HBr/GaN(10-10) (3.0 molecules nm⁻² adsorbed on the clean surface), cell area 0.99 nm² / r²SCAN+rVV10 (remark: from a provisional projection) / pre-modification mean ICOHP of the back bonds to N that survive, at surface Ga that becomes bonded to 1 added Br: -6.69 eV / bond-averaged ICOHP for intact back bonds from surface Ga with 1 added Br to neighboring N, after modification: -5.48 eV
F-adsorbed ZrN(100) (θ = 9.5 F/nm², initially adsorbate-free surface), cell area 0.84 nm² / r²SCAN+rVV10 (remark: a rebuilt layer, which a real surface needn't reach; from a provisional projection; its electronic state is in doubt) / pre-modification mean ICOHP of the back bonds to N that survive, at surface Zr that becomes bonded to 1 added F: -3.69 eV / bond-averaged ICOHP for intact back bonds from surface Zr with 1 added F to neighboring N, after modification: -3.62 eV
β-Si3N4(10-10) with 4.5 NH2 and 4.5 NH per nm², after replacing 0.8 NH2 per nm² by Br, 1.32 nm² cell / r²SCAN+rVV10 (remark: from a provisional projection) / pre-modification mean ICOHP of the back bonds to N that survive, at surface Si that becomes bonded to 1 added Br: -8.15 eV / bond-averaged ICOHP for intact back bonds from surface Si with 1 added Br to neighboring N, after modification: -8.33 eV